At the HSE06 level, In2BiO5(110) (C2/c) (10.0 Å thick film) (remark: doubtful: it includes the strain energy of another functional's geometry) shows a surface energy per unit area of 0.86 J/m². According to HSE06, Au4Ag3Al(110) (P4/mmm) (4.2 Å thick film) (remark: doubtful: it includes the strain energy of another functional's geometry) has a surface energy per unit area of 0.91 J/m².